Calculated properties

| crystal | symmetry | functional | mean electron effective mass [m_e] |
|---|---|---|---|
| Tl2CaZrS4 | C2/c, No. 15 | r2SCAN | 1.94 |